Compound & Space group & Theory & Compression modulus [GPa] \\
\hline
In1 Lu2 & P6$_3$/mmc & r2SCAN+rVV10 & 66 \\
Ga3 N3 O1 Zn1 & P1 & r²SCAN & 180 \\